Simulation summary

Formula; Space group; System; Theory; Surface energy γ [J m-2]
Br3Cs2Na; P-3m1; (11-20) surface plane, 7.1 Å film; GGA-PBEsol; 0.16